r2SCAN gives Cs diffusion via vacancies in CsCl-type CsCl (q = -1) (remark: not checked against measurements) an E_mig for a single NN jump of 4.14 Å of 0.41 eV.
DD-RSH-CAM predicts that Se on As's site in FeSi4As4 in P1 (site 1a at 0.16 0.02 0.31) has a (1+/0) level relative to the valence band maximum of 1.30 eV and a (1+/0) level's depth below the conduction band minimum of 0.03 eV.
r2SCAN predicts that a (111) slab of antiperovskite Mn3CuN (terminated by half a layer of N over Mn3Cu) has a surface formation energy of 1.93 J/m².
r2SCAN with HSE06 band edges gives an O self-interstitial (O(i)) in lithium tantalum oxide (Li5TaO5) in C2/m a no. of unpaired electrons for defect charge +2 of 0.00, a no. of unpaired electrons for defect charge +1 of 1, a no. of unpaired electrons for defect charge 0 of 0.00, a no. of unpaired electrons for defect charge -1 of 1 and a no. of unpaired electrons for defect charge -2 of 0.00.
r2SCAN predicts that a vacancy of O next to a vacancy of Zr in monoclinic ZrO2 in P21/c has a lowest energy found at a separation of 5.02 Å relative to the nearest-neighbor pair (charge state -2) of 1.75 eV.
r2SCAN with HSE06 band edges gives a Pr-on-Sr substitution (Pr(Sr)) in strontium copper scandium selenide (SrCuScSe3) in P21/m (remark: 4f levels left out) a (1+/0) level relative to the valence band maximum of 1.27 eV and a (1+/0) level's depth below the conduction band minimum of 0.03 eV.
r2SCAN with HSE06 band edges gives a Cr-on-Ga substitution (Cr(Ga)) in Sr2GaGeN in P21/m a no. of unpaired electrons for defect charge 0 of 3.
r2SCAN with HSE06 band edges predicts that an Y-on-Ca substitution (Y(Ca)) in calcium nickel oxide (Ca4NiO6) in R-3c (18e (0.37, 0, 0.25), μi from equilibrium with the host's decomposition phases) (remark: further charges may be stable) has a formation energy E_f of the defect with charge +1 for a Fermi level at the top of the valence band of -1.53 eV and a formation energy E_f of the defect with charge 0 for a Fermi level at the top of the valence band of 0.60 eV.